First-principles data

With r²SCAN, we obtain for a sheet of HfBiTe an E_vac − EF of 4.7 eV.
With LDA, we obtain for a sheet of Ge2 Se1 Te1 (bilayer, twist angle 180°, Se above subsurface Ge) (remark: doubtful) an E_vac − EF of 3.9 eV.
With rVV10, we obtain for a sheet of TaSe2 (two layers, parallel, Se over Se) an E_vac − EF of 4.8 eV.
Calculations on a sheet of Cl2 Fe1 (parallel bilayer, Cl-on-Fe stacking) with r²SCAN+rVV10 yield an E_vac − EF of 5.4 eV.
With PBEsol, we obtain for a sheet of Pb1 Se2 Zn1 (double layer, 180° relative rotation, Se facing a hollow of the other layer) (remark: doubtful) an E_vac − EF of 2.8 eV.
Calculations on a sheet of As1 Ni2 Se2 (two monolayers in the same orientation, selenium above selenium) with rev-vdW-DF2 yield an E_vac − EF of 5.4 eV.
Calculations on a sheet of Mn2SSe2 (two layers, turned 180°, Se over S) with LDA yield an E_vac − EF of 5.2 eV.
With BEEF-vdW, we obtain for a sheet of SnAsSe3 (two layers, turned 180°, Se over Se) an E_vac − EF of 5.5 eV.
Calculations on a sheet of GeSb2Se4 (two layers, parallel, Se over Se) with rev-vdW-DF2 (remark: doubtful: the k-mesh, or the interpolation on it, may be too coarse) yield an E_vac − EF of 5.7 eV.
With rev-vdW-DF2, we obtain for a sheet of C1 Se1 Ta2 Te1 (parallel bilayer, Te-on-C stacking) (remark: doubtful) an E_vac − EF of 5.2 eV.
Calculations on a sheet of Ni2 Sn1 Te2 with r²SCAN+D3(BJ) yield an E_vac − EF of 5.1 eV.